Task: estimate the CCSD(T) with measured sublimation enthalpies result for the reaction Mo(C6H6)2(g) + 3 (CH3)2NNH2(g) → Mo(s) + 3 CH3NCH2(g) + 9/2 C2H4(g) + 3 HCN(g).
Answer: reaction enthalpy at 298 K 2.96 eV

Task: estimate the CCSD(T) with measured sublimation enthalpies result for the reaction Ir(acac)(CO)2(g) + 3 O3(g) → Ir(s) + 7 CO(g) + 7/2 H2(g) + 3 O2(g) (acac: acetylacetonate).
Answer: reaction enthalpy at 298 K -5.62 eV

Q: What does ωB97M-V with measured sublimation enthalpies and rev-vdW-DF2's formation energy of the solid give for the reaction 1/2 [NiCl2]2(g) + 3 SiH3CH3(g) → NiSi2(s) + SiCl2(g) + 3 H2(g) + 3 CH4(g) (remark: this method missed its lab check)?
A: The reaction enthalpy at 298 K is -2.60 eV.

Task: estimate the ωB97M-V with measured sublimation enthalpies and rev-vdW-DF2's formation energy of the solid result for CoSi2(s) formation via Co(CO)4(g) + 2 SiH3N(CH3)2(g) → CoSi2(s) + 2 HN(CH3)2(g) + 4 CO(g) + 2 H2(g) (remark: this method missed its lab check).
Answer: reaction enthalpy at 298 K -1.00 eV

Q: What does CCSD(T) with measured sublimation enthalpies and rev-vdW-DF2's formation energy of the solid give for the reaction NbI5(g) + 17/3 SiH4(g) → NbSi2(s) + 2/3 SiHI3(g) + 3 SiH3I(g) + 13/2 H2(g)?
A: The reaction enthalpy at 298 K is -2.96 eV.

Task: estimate the ωB97M-V with measured sublimation enthalpies result for the reaction Ru(cymene)(chd)(g) → Ru(s) + cyclo[C(C(CH2)(CH3))CHCHC(CH3)CHCH](g) + C6H6(g) + 2 H2(g) (chd: 1,3-cyclohexadiene, cymene: p-cymene) (remark: this method missed its lab check).
Answer: reaction enthalpy at 298 K -0.01 eV

Q: What does ωB97M(2) with measured sublimation enthalpies and rev-vdW-DF2's formation energy of the solid give for the reaction Ti(N(CH3)2)4(g) + Si2Cl6(g) + H2(g) → TiSi2(s) + 4 CH3NCH2(g) + 6 HCl(g) (remark: the same calculation in ωB97M-V missed its lab check)?
A: The reaction enthalpy at 298 K is 8.29 eV.

Task: estimate the ωB97M(2) with measured sublimation enthalpies and rev-vdW-DF2's formation energy of the solid result for the reaction Al(CH3CH(CH2)CH3)3(g) + RuO4(g) → RuAl(s) + 3/2 CH3CH(CH3)CH3(g) + 3/2 CH3C(CH2)CH3(g) + 2 O2(g) (remark: the same calculation in ωB97M-V missed its lab check).
Answer: reaction enthalpy at 298 K 1.40 eV

Q: What does ωB97M-V with measured sublimation enthalpies give for the reaction Rh(EtCp)(cod)(g) + 81/2 H2O2(g) → Rh(s) + 15 CO2(g) + 51 H2O(g) (cod: 1,5-cyclooctadiene) (remark: this method missed its lab check)?
A: The reaction enthalpy at 298 K is -132.02 eV.

Task: estimate the CCSD(T) with measured sublimation enthalpies and rev-vdW-DF2's formation energy of the solid result for Al3Ta(s) formation via Ta(CH3O)5(g) + 3 Al(CH3)3(g) → Al3Ta(s) + 5 CO(g) + 3 H2(g) + 9 CH4(g).
Answer: reaction enthalpy at 298 K 2.23 eV

Q: What does ωB97M(2) with measured sublimation enthalpies and rev-vdW-DF2's formation energy of the solid give for the reaction 11/2 [Al(N(CH3)2)3]2(g) + RuF5(g) → RuAl6(s) + 5 Al(N(CH3)2)2F(g) + 23/2 HN(CH3)2(g) + 23/2 CH3NCH2(g) (remark: the same calculation in ωB97M-V missed its lab check)?
A: The reaction enthalpy at 298 K is 16.61 eV.

Q: What does ωB97M(2) with measured sublimation enthalpies and rev-vdW-DF2's formation energy of the solid give for the reaction Mo((CH3)3CN)2(N(CH3)2)2(g) + 8 SiHCl3(g) → MoSi2(s) + 6 SiCl4(g) + 2 CH3C(CH2)CH3(g) + 2 CH3NCH2(g) + 6 H2(g) + N2(g) (remark: the same calculation in ωB97M-V missed its lab check)?
A: The reaction enthalpy at 298 K is 1.10 eV.

Task: estimate the ωB97M(2) with measured sublimation enthalpies and rev-vdW-DF2's formation energy of the solid result for the reaction Ti(N(CH3)2)2Cl2(g) + 5/2 [AlI3]2(g) + 13/2 H2(g) → Al3Ti(s) + 2 AlCl(g) + 2 CH3NCH2(g) + 15 HI(g) (remark: the same calculation in ωB97M-V missed its lab check).
Answer: reaction enthalpy at 298 K 21.67 eV

Q: What does ωB97M-V with measured sublimation enthalpies and rev-vdW-DF2's formation energy of the solid give for the reaction Ru(Me-amd)2(CO)2(g) + SiH3N(CH3)2(g) → RuSi(s) + 2 CH3NCCH2(g) + CH3NCH2(g) + 2 HCN(g) + 2 CO(g) + 5 H2(g) (Me-amd: N,N'-dimethylacetamidinate) (remark: this method missed its lab check)?
A: The reaction enthalpy at 298 K is 6.89 eV.

Task: estimate the ωB97M(2) with measured sublimation enthalpies and rev-vdW-DF2's formation energy of the solid result for the reaction Co(CH2CHCH2)(CO)3(g) + Al(CH3)3(g) → CoAl(s) + 3 C2H2(g) + 3 CO(g) + 4 H2(g) (remark: the same calculation in ωB97M-V missed its lab check).
Answer: reaction enthalpy at 298 K 9.97 eV

Task: estimate the ωB97M-V with measured sublimation enthalpies and rev-vdW-DF2's formation energy of the solid result for the reaction 6 Al(CH3)3(g) + 1/2 [ScI3]2(g) → Al3Sc(s) + 3 AlI(g) + 18 CH3(g) (remark: this method missed its lab check).
Answer: reaction enthalpy at 298 K 35.96 eV

Task: estimate the CCSD(T) with measured sublimation enthalpies and rev-vdW-DF2's formation energy of the solid result for the reaction TaI5(g) + 13/4 SiH2I2(g) → TaSi2(s) + 5/4 SiI4(g) + 13/2 HI(g).
Answer: reaction enthalpy at 298 K 2.04 eV

Task: estimate the ωB97M-V with measured sublimation enthalpies result for the reaction CoCp(CO)2(g) + 1/2 H2(g) → Co(s) + CpH(g) + 2 CO(g) (remark: this method missed its lab check).
Answer: reaction enthalpy at 298 K -0.13 eV

Task: estimate the ωB97M-V with measured sublimation enthalpies and rev-vdW-DF2's formation energy of the solid result for the reaction Ir(acac)(CO)2(g) + Al(CH3)3(g) → IrAl(s) + CH3C(O)CHCCH2(g) + 2/3 CH3CCH(g) + 3 CO(g) + 11/3 H2(g) (acac: acetylacetonate) (remark: this method missed its lab check).
Answer: reaction enthalpy at 298 K 3.87 eV